First-principles data

r²SCAN on r²SCAN+rVV10 geometries run on a-Si:H (10% H, H₁₂Si₁₀₈ cell), reaction Si-H + HCl → Si-Cl + H2 of one molecule with one Si-H bond, one bond chosen as typical (1.49 Å), attacked Si coordinated by 2 H and 2 Si, leaving H by 1 Si (remark: barely checked against measurements; a learned potential made the glass; some cells of the glass have a lower form; probably about 0.2 eV too low, to judge by coupled cluster on molecules) finished: transition-state energy relative to the gas-phase molecule and pristine glass = 1.88 eV
PBE0-D3(BJ) on r²SCAN+rVV10 geometries run on amorphous Si₄₆N₃₂C₂₆H₂₈ (SiCN:H, [H] = 21 at.%), reaction Si-N + HCl → Si-Cl + H-N of one molecule with one Si-N bond, for a single 1.79 Å bond selected for a low-lying final state, target Si attached to 1 H and 3 N, leaving N 3-fold coordinated by Si at 89° and 120° to the bond (remark: barely checked against measurements; the glass is a bond-switching model; this glass's gap and easiest reactions may be those of defects; probably about 0.2 eV too low, to judge by coupled cluster on molecules; the highest of 2 saddles) finished: transition-state energy relative to the gas-phase molecule and pristine glass = 0.66 eV, activation energy relative to the molecule's lowest-energy state next to the bond = 1.26 eV
r²SCAN on r²SCAN+rVV10 geometries run on amorphous SiOₓ with x = 1.75 (modelled as Si40O70), reaction Si-O + HBr → Si-Br + H-O of one molecule with one Si-O bond, at one 1.64 Å bond picked for a low product, with the attacked Si bonded to 4 O, and the leaving O to 2 Si at an angle of 128° to the bond (remark: barely checked against measurements; the glass is a bond-switching model; other bonds change too; probably about 0.2 eV too low, to judge by coupled cluster on molecules; a higher saddle may lie on the way) finished: transition-state energy relative to the gas-phase molecule and pristine glass = 2.86 eV, activation energy relative to the molecule's lowest-energy state next to the bond = 2.66 eV
r²SCAN+rVV10 run on Hf₂Si₂O₅N₂ (amorphous), reaction Hf-N + H2 → Hf-H + H-N of one molecule with one Hf-N bond, lowest value found among bonds of this type (remark: barely checked against measurements; a learned potential made the glass; probably about 0.2 eV too low, to judge by coupled cluster on molecules; the search is unsure in glasses with a metal; not counting bonds whose product is barely a minimum; the attacked bond doesn't fully break) finished: transition-state energy relative to the gas-phase molecule and pristine glass = 0.49 eV
RPBE//r²SCAN+rVV10 run on α-cristobalite SiO₂(101) with 4.9 single Si-OH groups per nm², reaction O-AlMe2* + O3 → O-AlMe(OOOMe)* (oxidant's insertion; following O-H* + AlMe3 → O-AlMe2* + CH4; the grafted Al is bonded to one O and one OH of the surface), 1.63 nm² supercell (remark: not checked against measurements; a barrierless path may exist; a lower path may exist; one determinant describes ozone poorly) finished: transition state energy with respect to the isolated reactants = -0.33 eV, Ea,rev = 2.10 eV
r²SCAN+rVV10 run on Si₂N₂O (amorphous, surface groups per nm²: 1.7 NH₂, 3.4 OH, 3.4 NH), etch step (*NH)(*O)SiF2 + HF(g) + NH3(g) → (*NH)SiF3 + *OH + NH3(g) (HF breaking the Si-O back bond, with NH3 as the proton's relay; once the site has reacted with 1 HF), at the Si coordinated before reaction to two F (1.58, 1.60 Å), one O (1.62 Å) and one N (1.68 Å), the 1.62 Å bond breaking, 1.18 nm² cell (remark: this method missed its lab check on barriers; a higher saddle may lie on the way; its edge-sharing tetrahedra may be unusually reactive; one patch of a glass that a learned potential made; one site of one small amorphous model; the surface is metastable, as it has a lower form) finished: barrier height relative to the separated reactants = 0.04 eV, reverse activation barrier with respect to the adsorbed final state = 0.81 eV
RPBE//r²SCAN+rVV10 run on fluorine-terminated bixbyite-type In₂O₃(111) with a F surface density of 3.4 nm⁻², ligand transfer F* + HBr → Br* + HF, which hands Br to a top In atom (originally bonded to 3 O and 3 F), 1.78 nm² supercell (remark: r2SCAN+rVV10 missed its lab check on barriers; a barrierless path may exist) finished: TS energy relative to separated reactants = 0.72 eV, reverse barrier height referenced to the adsorbed products = 1.17 eV
r²SCAN+rVV10 run on amorphous La2O3, reaction La-O + H2O → La-OH + H-O of one molecule with one La-O bond, lowest found in a search over such bonds (remark: barely checked against measurements; a learned potential made the glass; probably about 0.2 eV too low, to judge by coupled cluster on molecules; the search is unsure in glasses with a metal; the molecule may have easier ways to react; the attacked bond doesn't fully break) finished: transition-state energy relative to the gas-phase molecule and pristine glass = -1.46 eV
r²SCAN+rVV10 run on amorphous La2Si2O7, reaction Si-O + HBr → Si-Br + H-O of one molecule with one Si-O bond, at one 1.66 Å bond picked as typical, with the attacked Si bonded to 4 O, and the leaving O to 2 Si at an angle of 118° to the bond (remark: barely checked against measurements; a learned potential made the glass; other bonds change too; probably about 0.2 eV too low, to judge by coupled cluster on molecules; the search is unsure in glasses with a metal; the highest of 3 saddles; a higher saddle may lie on the way) finished: transition-state energy relative to the gas-phase molecule and pristine glass = 1.94 eV
r²SCAN+rVV10 run on Na₂Si₂O₅ (amorphous), reaction Na-O + NH3 → Na-NH2 + H-O of one molecule with one Na-O bond, for cleavage of one typical Na–O bond of length 2.24 Å, Na center bound to 5 O, departing O bound to 1 Si and 3 Na, angles at O of 86°, 116° and 120° to the bond (remark: barely checked against measurements; a learned potential made the glass; other bonds change too; probably about 0.2 eV too low, to judge by coupled cluster on molecules; the search is unsure in glasses with a metal; the attacked bond doesn't fully break; includes a lasting rearrangement of the glass; a higher saddle may lie on the way) finished: transition-state energy relative to the gas-phase molecule and pristine glass = 1.65 eV
r²SCAN+rVV10 run on hydrogenated amorphous silicon carbide (a-SiC:H, 42 at.% H, Si₄₀C₄₄H₆₀ cell), reaction Si-CH3 + CH3OH → Si-OCH3 + CH4 of one molecule with one Si-CH3 bond, lowest value found among bonds of this type (remark: barely checked against measurements; the glass is a bond-switching model; probably about 0.2 eV too low, to judge by coupled cluster on molecules) finished: transition-state energy relative to the gas-phase molecule and pristine glass = 1.60 eV
r²SCAN on r²SCAN+rVV10 geometries run on GeSe (amorphous), reaction Ge-Se + NH3 → Ge-NH2 + H-Se of one molecule with one Ge-Se bond, breaking one 2.5 Å bond, chosen for its low saddle-point energy, between an attacked Ge with 2 Se ligands and a leaving Se linking 2 Ge at an angle of 93° (remark: barely checked against measurements; a learned potential made the glass; probably about 0.2 eV too low, to judge by coupled cluster on molecules; the attacked bond doesn't fully break) finished: transition-state energy relative to the gas-phase molecule and pristine glass = 1.51 eV, activation energy relative to the molecule's lowest-energy state next to the bond = 1.81 eV